First-principles data

Task: estimate the r2SCAN ΔSCF on r2SCAN+rVV10 geometries result for a P atom (bonded to 3 Cl) of intact adsorbed PCl3 on hydroxylated monoclinic HfO$_{2}$ ($\bar{1}$11) facet with 2.3 terminal OH and 2.3 μ-OH groups per nm² (adsorbed at a surface density of 0.76 × 10¹⁴ per cm²) (remark: not checked against measurements; at best metastable, as a reacted form is lower; less sure, as electrons probably drifted into a level that the hole pulls down).
Answer: P 2p3/2 chemical shift referenced to the phosphorus atom bonded to 3 Cl in the free PCl$_{3}$ molecule -1.03 eV and screening term in ΔE$_{B}$(P 2p3/2) relative to P bound to 3 Cl in PCl$_{3}$(g) -1.45 eV

Q: What does r2SCAN+rVV10 give for the band of the O-H stretch of OH bonded to Al (2 modes per cell) at the reacting site before the step Al-O-H* + HfCl4 → Al-O-HfCl3* + HCl (earlier: AlMe3 monomer binds at O-H and loses Me as CH4, then H2O replaces the grafted group's Me with OH, releasing CH4 (twice)) on SiO$_{2}$(101) (α-cristobalite, 4.9 single silanols/nm²) (supercell cross-section 1.6 nm²) (remark: such values missed their lab check in r2SCAN+rVV10)?
A: The ν̃_harm of the band's lowest-wavenumber component is 3880 cm-1 and the position of the band's highest-lying mode in the harmonic approximation is 3895 cm-1.